{"compound": "cubic O3Y2", "system": "Mn interstitial, optimal growth conditions for doping, Mn at 0 eV on a chemical-potential scale where the pure element is 0", "method": "r2SCAN with HSE06 band edges", "remark": "a lower state may be missing; an unsure finite-size correction; not checked against measurements", "energy of formation for net charge +5 with the electron chemical potential at the VBM [eV]": -6.46, "energy of formation for net charge +4 with the electron chemical potential at the VBM [eV]": -7.37, "energy of formation for net charge +3 with the electron chemical potential at the VBM [eV]": -5.98}